Computed values

With r2SCAN, we obtain for V$_{2}$Ru$_{5}$As (Pbam, #55) an absorptive part ε$_{2}$ of the interband dielectric function averaged from 800 to 2500 nm of 46. With r2SCAN, we obtain for Ta$_{6}$WMo$_{5}$ (Immm, #71) a width of the hyperbolic frequency range of 0.00 eV and an absorptive part ε$_{2}$ of the interband dielectric function averaged from 800 to 2500 nm of 29. With r2SCAN, we obtain for CaRhP (I4$_{1}$md, #109) a reflectivity (450 nm) of 50 %, a reflectivity (550 nm) of 51 %, a reflectivity (633 nm) of 51 % and a reflectivity (650 nm) of 51 %. Calculations on Dy$_{2}$GeAt$_{2}$ (R$\bar{3}$m, #166) with r2SCAN+rVV10 shifted to the HSE06 gap yield a long-wavelength refractive index of 3.41, an ion-clamped dielectric constant of 11.6, a refractive index n (λ = 589 nm) of 2.74, an optical birefringence (λ → ∞) of 0.732, a birefringence value (Δn) at λ = 589 nm of 0.841 and a direct optical absorption onset E$_{onset}$ at 1 μm⁻¹ of 0.94 eV. With r2SCAN, we obtain for TaMnPt$_{6}$ (P4/mmm, #123) an elastic stiffness constant C$_{11}$ of 410 GPa, an elastic stiffness constant C$_{12}$ of 139 GPa, an elastic stiffness constant C$_{13}$ of 204 GPa, an elastic stiffness constant C$_{33}$ of 369 GPa, an elastic stiffness constant C$_{44}$ of 139 GPa and an elastic stiffness constant C$_{66}$ of 74.6 GPa. With r2SCAN, we obtain for CrFe$_{3}$ (Pm$\bar{3}$n, #223) an Im ε$_{inter}$ at ħω = 0.5 eV of 30, an Im ε$_{inter}$ at ħω = 0.75 eV of 33, an Im ε$_{inter}$ at ħω = 1 eV of 24, an Im ε$_{inter}$ at ħω = 1.25 eV of 28, an Im ε$_{inter}$ at ħω = 1.5 eV of 46 and an Im ε$_{inter}$ at ħω = 2 eV of 32. With r2SCAN, we obtain for MgTiCu$_{4}$ (P4/mmm, #123) a volume of 13.5 A^3/atom. Calculations on Cu$_{2}$MgSbSe$_{4}$ (I$\bar{4}$2m, #121) with r2SCAN+rVV10 yield a worst-axis ρ$_{0λ}$ of 75.0 ×10⁻¹⁶ Ω m². With r2SCAN+rVV10, we obtain for RbAl(NH$_{2}$)$_{4}$ (P4/n, #85) a m$_{h}$ (∥ ab) of 17 mₑ and a c-axis hole effective mass of 2.7 mₑ. Calculations on VNi$_{15}$Si$_{4}$ (P4/mmm, #123) with r2SCAN yield an orbital-resolved DOS at E$_{F}$ for V 3d (eV⁻¹ per V atom) of 0.84, an orbital-resolved DOS at E$_{F}$ for Ni 3d (eV⁻¹ per Ni atom) of 0.26 and an orbital-resolved DOS at E$_{F}$ for Si 3p (eV⁻¹ per Si atom) of 0.13. Calculations on Y$_{3}$Au$_{2}$Al$_{4}$ (C2/m, #12) with r2SCAN yield an elastic stiffness constant C$_{46}$ of -3.8 GPa. Calculations on VO$_{2}$F (P1, #1) with HSE06 yield a computed E$_{g}$ of 3.16 eV. With r2SCAN, we obtain for Sc2WMoC3 (Cm) a reflectance dip wavelength of 440 nm and a reflectance R(λ$_{dip}$) of 38 %. With r2SCAN+rVV10, we obtain for FeTaTe$_{4}$ (Pmn2$_{1}$, #31) an iron 3d occupation number per atom of 6.9, a normalized first moment of the occupied Fe 3d projected density of states about E$_{F}$ of -2.54 eV, a tantalum 5d occupation number per atom of 4.1, a normalized first moment of the occupied Ta 5d projected density of states about E$_{F}$ of -2.85 eV, a tellurium 5s occupation number per atom of 1.8 and a normalized first moment of the occupied Te 5s projected density of states about E$_{F}$ of -11.65 eV. With r2SCAN, we obtain for NaVOF$_{4}$·H$_{2}$O (Pna2$_{1}$, #33) an E$_{form}$ of -2.42 eV atom⁻¹. With r2SCAN+U, we obtain for Sr$_{10}$CoFe$_{4}$Mo$_{5}$O$_{30}$ (P1, #1) a net magnetization of 0.26 μ_B/atom.